Computed values

AlGaSb2 (P-4m2, #115), point defect Cr_i, ordered alloy by DD-RSH-CAM (remark: this charge state isn't settled) -> d_min(Cr–Ga), q = +1 2.73 angstrom